We ran DFT-r2SCAN on U2RuC2 [I4/mmm] and found that its density of states within about 0.2 eV of the Fermi level is 0.713 states/eV per atom, its spin polarisation near the Fermi level is 66.35 % and its largest spin moment on one atom is 0.884 μB.
We ran DFT-PBEsol on a (110) film of Rh-Co compound RhCo (~9 Å slab cut parallel to the {100} planes of the cubic parent structure) and found that its density of states within about 0.2 eV of the Fermi level is 1.764 states/eV per atom, its spin polarisation near the Fermi level is -27.42 % and its largest spin moment on one atom is 1.829 μB.
When Zn2Sn2AsP2Sb [P1, No. 1] is calculated with DFT-r2SCAN, the mean distance from P to its 4 nearest neighbours is 2.463 Å.
When neutral Va_Te (site 7 of 7) in Cd8SeTe7 [R3m, No. 160] (pure-element reservoirs, 48-atom supercell) is calculated with DFT-PBEsol, the formation energy is 2.47 eV.